lone copper adatom on a pseudomorphic Ag monolayer film on Ru(0001) by RPBE (remark: the same calculation in r2SCAN+rVV10 missed its lab check on metal adatoms; the added element's arrangement is assumed) → adsorption energy from the free atom (negative if bound) -1.994 eV
a single Rh adatom on one layer of pseudomorphic Rh on Cu(111) by PBEsol (remark: the same calculation in r2SCAN+rVV10 missed its lab check on metal adatoms; the added element's arrangement is assumed) → adsorption energy from the free atom (negative if bound) -4.794 eV
one Ir adatom on the Mo(110) surface biaxially compressed by 1.5% by PBEsol (remark: the same calculation in r2SCAN+rVV10 missed its lab check on metal adatoms) → adsorption energy from the free atom (negative if bound) -8.133 eV
single Ru adatom on the W(110) surface alloy with 25 at.% Ag in the outermost layer by PBEsol (remark: the same calculation in r2SCAN+rVV10 missed its lab check on metal adatoms; the added element's arrangement is assumed) → adsorption energy from the free atom (negative if bound) -7.657 eV
isolated Mo adatom on 2 ML of pseudomorphic Cu on Ir(111) by RPBE (remark: the same calculation in r2SCAN+rVV10 missed its lab check on metal adatoms; the adatom is metastable, as it's lower once it enters or rearranges the surface; functionals disagree on its spin; the added element's arrangement is assumed) → adsorption energy from the free atom (negative if bound) -1.984 eV